Calculated properties

| formula | space group | system | method | remark | result |
|---|---|---|---|---|---|
| Hf<sub>4</sub>Zr<sub>4</sub>C<sub>7</sub>N | Cm, #8 | neutral Vac<sub>Hf</sub> defect (site 3 of 4), 48-atom cell, μ<sub>i</sub> = μ<sub>i</sub>(pure element) | HSE | doubtful: it includes the strain energy of another functional's geometry | defect formation enthalpy ΔH<sub>f</sub> 11.0 eV |
| BaAg2VSe4 | I222 | - | GGA-PBEsol | - | total magnetic moment per atom 0.1 μB/atom |